Simulation summary

formula  symmetry  method  E_mix (ref. K2TeBr4I2 and Rb2TeBr4I2, both C2/m) [meV per atom]
monoclinic KRbTeBr4I2  Cm  r2SCAN  1.306